With DFT-r2SCAN, we obtain for an O atom (bonded to 1 In and 2 Ga; 2.26 Å from the defect) at an O vacancy (charge 0; the missing O was bonded to 3 Ga; nearest metals Ga at 1.4 Å, Ga at 1.8 Å, Ga at 2.2 Å, Ga at 3.4 Å and Ga at 3.4 Å) in amorphous indium gallium oxide with an atomic In:Ga ratio of 1:5 (remark: such values missed their lab check; a learned potential made the glass) a quadrupole coupling C_Q of ¹⁷O of 5.83 MHz and a field-gradient asymmetry η of 0.68.

With HSE06 on r2SCAN geometries, we obtain for an O atom (bonded to 2 In and 2 Zn at 1.92 to 2.12 Å) in amorphous phase of In-Ga-Zn-O with 2:1:3 cation stoichiometry (sample 3, generated by quenching, no defect introduced) (remark: such values missed their lab check; a learned potential made the glass) a quadrupole coupling C_Q of ¹⁷O of 3.91 MHz.

With HSE06 on r2SCAN geometries, we obtain for an O atom (bonded to 3 Ga; 2.69 Å from the defect) at an O vacancy (charge 0; the missing O was bonded to 2 Ga and 1 Zn; nearest metals Ga at 1.2 Å, Ga at 1.6 Å, Zn at 2.5 Å, Ga at 3.1 Å and Ga at 3.3 Å) in amorphous gallium zinc oxide with an atomic Ga:Zn ratio of 5:1 (remark: such values missed their lab check; a learned potential made the glass) a quadrupole coupling C_Q of ¹⁷O of 6.12 MHz.

Calculations on an O atom (bonded to 2 In and 1 Ga; 2.64 Å from the defect) at an O vacancy holding two H (charge +2; as one H on metal and a hydroxyl; the missing O was bonded to 3 In and 1 Ga; nearest metals Ga at 2.0 Å, In at 2.1 Å, In at 2.2 Å, In at 2.4 Å and In at 3.6 Å) in amorphous indium gallium oxide with an atomic In:Ga ratio of 3:1 with LAK on r2SCAN geometries (remark: such values missed their lab check; a learned potential made the glass) yield a quadrupole coupling C_Q of ¹⁷O of 4.88 MHz.

With HSE06 on r2SCAN geometries, we obtain for an O atom (bonded to 4 In at 2.09 to 2.22 Å) in amorphous In₂O₃ (a-In₂O₃) (sample 5, generated by quenching, no defect introduced) (remark: such values missed their lab check; a learned potential made the glass) a quadrupole coupling C_Q of ¹⁷O of -0.97 MHz.

With DFT-r2SCAN, we obtain for an O atom (bonded to 1 In, 1 Ga and 1 Zn; 3.45 Å from the defect) at an O vacancy (charge 0; the missing O was bonded to 3 Ga; nearest metals Ga at 1.4 Å, Ga at 1.7 Å, Ga at 2.4 Å, Ga at 3.5 Å and In at 3.6 Å) in amorphous phase of In-Ga-Zn-O with 1:4:1 cation stoichiometry (remark: such values missed their lab check; a learned potential made the glass) a quadrupole coupling C_Q of ¹⁷O of 5.44 MHz and a field-gradient asymmetry η of 0.42.

With HSE06 on r2SCAN geometries, we obtain for an O atom (bonded to 2 In and 1 Ga at 1.92 to 2.14 Å) in amorphous phase of In-Ga-Zn-O with 3:2:1 cation stoichiometry (sample 4, generated by quenching, no defect introduced) (remark: such values missed their lab check; a learned potential made the glass) a quadrupole coupling C_Q of ¹⁷O of 4.52 MHz.

Calculations on an O atom (bonded to 2 Ga and 1 Zn; to 1 In, 1 Ga and 1 Zn without the defect; 2.12 Å from the defect) at an O vacancy holding one H (charge -1; as H on metal; the missing O was bonded to 1 In, 2 Ga and 1 Zn; nearest metals Zn at 1.9 Å, Ga at 1.9 Å, In at 2.5 Å, Ga at 2.9 Å and Ga at 3.1 Å) in amorphous InGaZnO₄ (a-InGaZnO₄) with DFT-r2SCAN (remark: such values missed their lab check; a learned potential made the glass; it may ionize in a larger cell; metals trap two of the electrons, and in HSE06 such forms are almost never as stable as charge +1; includes a lasting rearrangement of the glass) yield a quadrupole coupling C_Q of ¹⁷O of 4.77 MHz and a field-gradient asymmetry η of 0.69.

With LAK on r2SCAN geometries, we obtain for an O atom (bonded to 3 In; 3.28 Å from the defect) at interstitial H (charge -1; as H on metal; nearest metals In at 1.9 Å, In at 2.0 Å, Zn at 2.7 Å, In at 3.2 Å and In at 3.4 Å) in amorphous indium zinc oxide with an atomic In:Zn ratio of 5:1 (remark: such values missed their lab check; a learned potential made the glass; usually not the lowest form at this charge) a quadrupole coupling C_Q of ¹⁷O of 5.06 MHz.

With LAK on r2SCAN geometries, we obtain for an O atom (bonded to 1 Ga and 3 Zn; 3.94 Å from the defect) at interstitial H (charge +1; as a hydroxyl; nearest metals Zn at 2.5 Å, Ga at 2.5 Å, Zn at 2.6 Å, Zn at 2.9 Å and Zn at 3.1 Å) in amorphous Ga-Zn oxide (Ga:Zn = 1:2) (remark: such values missed their lab check; a learned potential made the glass) a quadrupole coupling C_Q of ¹⁷O of 2.33 MHz.

With DFT-r2SCAN, we obtain for an O atom (bonded to 2 In and 1 Zn; 3.91 Å from the defect) at interstitial H (charge -1; as a hydroxyl; nearest metals Zn at 2.5 Å, In at 2.5 Å, Zn at 2.6 Å, In at 2.7 Å and Zn at 2.7 Å) in amorphous In-Zn oxide (In:Zn = 1:3) (remark: such values missed their lab check; a learned potential made the glass; it may ionize in a larger cell; metals trap two of the electrons, and in HSE06 such forms are almost never as stable as charge +1) a quadrupole coupling C_Q of ¹⁷O of 4.99 MHz and a field-gradient asymmetry η of 0.28.

Calculations on an O atom (bonded to 4 In; 3.45 Å from the defect) at an O vacancy (charge 0; the missing O was bonded to 1 In, 2 Ga and 1 Zn; nearest metals Ga at 1.6 Å, Ga at 1.6 Å, In at 2.2 Å, Zn at 2.4 Å and In at 3.7 Å) in amorphous phase of In-Ga-Zn-O with 2:1:1 cation stoichiometry with LAK on r2SCAN geometries (remark: such values missed their lab check; a learned potential made the glass; the sign means little, as η is near 1) yield a quadrupole coupling C_Q of ¹⁷O of 2.80 MHz.